## SrCaN2H [P-1]
r²SCAN+SOC results
remark: doubtful: it includes the strain energy of another functional's geometry
energy of mixing from Sr2N2H and Ca2N2H in the C2/c structure: 10.05 meV/atom